{"formula": "Sn on Ti's site in amorphous Ti35Al15N50", "case": "mean over sites", "xc": "r2SCAN", "remark": "a learned potential made the glass", "Q_B(Sn) [e]": 1.33, "Bader volume of Sn [Å^3]": 16.1, "m_Sn [μ_B]": 0, "shortest Sn–X distance (X = any atom) [Å]": 2.09}
{"formula": "Ni2Si", "sg": "Pnma", "case": "Sn on Si's site", "xc": "r2SCAN", "net Bader charge of tin [e]": 0.55, "Sn site moment, m(Sn) [μ_B]": 0, "relaxation volume ΔV_rel [Å^3]": 9.7, "minimum Sn-Ni distance [Å]": 2.44, "minimum Sn-Si distance [Å]": 3.12}
{"formula": "monoclinic HfO2", "sg": "P21/c", "case": "In on Hf's site next to Sn on Hf's site, charge -1, atom: Sn with 7 O at 2.04 to 2.43 Å, part of the defect", "xc": "r2SCAN", "QTAIM atomic charge of Sn in the ground state [e]": 2.56}
{"formula": "HfC", "sg": "Fm-3m, #225", "case": "Sn diffusion by exchange with a vacancy, on the C sublattice, in a pair with one C vacancy", "xc": "r2SCAN", "Bader charge of Sn in the lowest-energy configuration [e]": -0.95, "local magnetic moment on Sn in the most stable configuration [μ_B]": 0, "ΔV_rel (ground state) [Å^3]": 20.7, "shortest Sn-Hf distance in the lowest-energy state [Å]": 2.55, "shortest Sn-C distance in the lowest-energy state [Å]": 3.26}
{"formula": "romarchite (SnO)", "case": "Na–Y complex (Na_Sn–Y_Sn), charge state 0", "xc": "r2SCAN", "Bader atomic charge at a single Sn site (distance to defect centre: 5.0 Å) [e]": 1.32}
{"formula": "Ti2AlN", "sg": "P63/mmc", "case": "Sn on Al's site", "xc": "r2SCAN", "net Bader charge of tin [e]": -1.41, "Sn site moment, m(Sn) [μ_B]": 0, "relaxation volume ΔV_rel [Å^3]": 3.9, "minimum Sn-Ti distance [Å]": 2.84, "minimum Sn-Al distance [Å]": 3.06}